Calculated properties

* orthorhombic As1 La4 Pt4 Sb3 (Imm2, #44): MACE-MPA-0 (machine-learned potential) (remark: doubtful: the cell and its end members may not have kept one structure) energy of mixing from LaPtAs and LaPtSb in the P63/mmc structure 7.150 meV/atom
* B2NP (P-4m2): GGA-PBEsol (remark: doubtful: the gap is so narrow that the bands may be inverted) mean electron effective mass 0.23 m_e
* hexagonal Ru3 Ta1 (P63/mmc, #194): GGA-PBEsol lowest optical phonon at the zone centre (negative if imaginary) 50.27 cm⁻¹
* SrGa2O4 (C2), on the lattice of SrAl2O4: GGA-PBEsol (remark: without LO-TO splitting) highest zone-center phonon frequency 775 cm-1